formula; symmetry; system; method; remark; result
RhSi; P213; B20 structure, in shear on (001) along [100], other stresses relaxed; RPBE; the same calculation in r2SCAN missed its lab check; ideal shear strength (first maximum of the true stress) 10.8 GPa
pristine (111) facet of Rh; -; ordered monolayer of the sulfonic acid C4H10O3S (R-SO3H → RSO3* + ½ H2, R = butyl), 3.22 molecules per nm², 1 per cell; rev-vdW-DF2; "this kind of calculation missed its lab check; such changes were mostly too negative"; coating-induced work function change -2.16 eV